DFT results

r2SCAN run on La2MgZn5 (Cmcm) finished: mean Bader charge (La) = 1.24 e, mean Bader charge (Mg) = 0.88 e, mean Bader charge (Zn) = -0.67 e
r2SCAN run on Y3Co7B2 (R-3m) finished: mean Bader charge (Y) = 1.52 e, mean Bader charge (Co) = -0.48 e, mean Bader charge (B) = -0.58 e
r2SCAN run on cubic Rh4Si4Sr3 (I-43m, No. 217) finished: mean Bader charge (Sr) = 1.36 e, mean Bader charge (Rh) = -1.12 e, mean Bader charge (Si) = 0.10 e
r2SCAN+rVV10 run on monoclinic CuNb2S6 (C2/m, No. 12) finished: mean Bader charge (Cu) = 0.57 e, mean Bader charge (Nb) = 1.93 e, mean Bader charge (S) = -0.74 e
r2SCAN run on tetragonal InRhY2 (P4/mmm, No. 123) finished: mean Bader charge (Y) = 1.54 e, mean Bader charge (Rh) = -1.89 e, mean Bader charge (In) = -1.19 e
r2SCAN+rVV10 run on Tl3InGa2I6 (C2/m) finished: mean Bader charge (Tl) = 0.57 e, mean Bader charge (In) = 0.63 e, mean Bader charge (Ga) = 0.57 e, mean Bader charge (I) = -0.58 e
r2SCAN+U run on rhombohedral BaBe2Cl8Mn (R-3, No. 148) finished: mean Bader charge (Ba) = 1.69 e, mean Bader charge (Be) = 1.72 e, mean Bader charge (Mn) = 1.49 e, mean Bader charge (Cl) = -0.83 e
r2SCAN+rVV10 run on orthorhombic CeSTe2 (Cmcm, No. 63) finished: mean Bader charge (Ce) = 1.79 e, mean Bader charge (Te) = -0.25 e, mean Bader charge (S) = -1.30 e
r2SCAN run on orthorhombic MgNiSn (Pnma, No. 62) finished: mean Bader charge (Mg) = 1.56 e, mean Bader charge (Ni) = -0.95 e, mean Bader charge (Sn) = -0.61 e
r2SCAN run on monoclinic Ag2C2MgO6 (C2/m, No. 12) finished: mean Bader charge (Ag) = 0.73 e, mean Bader charge (Mg) = 1.79 e, mean Bader charge (C) = 2.37 e, mean Bader charge (O) = -1.33 e
r2SCAN run on Hf2GaN (R-3m) finished: mean Bader charge (Hf) = 1.57 e, mean Bader charge (Ga) = -1.15 e, mean Bader charge (N) = -2.00 e
r2SCAN run on cubic GaMnPdRu (F-43m, No. 216) finished: mean Bader charge (Mn) = 0.83 e, mean Bader charge (Ru) = -0.63 e, mean Bader charge (Pd) = -0.67 e, mean Bader charge (Ga) = 0.47 e
r2SCAN run on orthorhombic AlScZn (Imma, No. 74) finished: mean Bader charge (Sc) = 1.40 e, mean Bader charge (Zn) = -1.21 e, mean Bader charge (Al) = -0.19 e
r2SCAN+rVV10 run on triclinic C30H28O4S4 (P-1, No. 2) finished: mean Bader charge (C) = 0.07 e, mean Bader charge (H) = 0.08 e, mean Bader charge (O) = -1.17 e, mean Bader charge (S) = 0.12 e
r2SCAN run on tetragonal CrZnZr2 (P4/mmm, No. 123) finished: mean Bader charge (Zr) = 1.01 e, mean Bader charge (Cr) = -0.91 e, mean Bader charge (Zn) = -1.11 e
r2SCAN run on tetragonal PdRhSnZn (I-4m2, No. 119) finished: mean Bader charge (Rh) = -0.65 e, mean Bader charge (Pd) = -0.52 e, mean Bader charge (Zn) = 0.48 e, mean Bader charge (Sn) = 0.69 e